DFT results

Calculations on Ta2Cd in I4/mmm with PBEsol yield a volume of 18.4 Å³ per atom.